Calculated properties

Calculations on Al2CS in No. 156 (-1.6% equibiaxial strain in (11-20)) with MACE-MPA-0 (machine-learned potential) yield a strain energy of 5.202 meV/atom and a mean in-plane stress σ_∥ (positive = tensile) of -3.350 GPa.
Calculations on orthorhombic TiBaO3 (uniaxial ε_[001] = +1.5%, ε_⊥ = 0) with PET-OMat-S+D3(BJ) (machine-learned potential) yield a strain energy of 1.641 meV/atom and a longitudinal stress in uniaxial tension (+) or compression (−) of 2.575 GPa.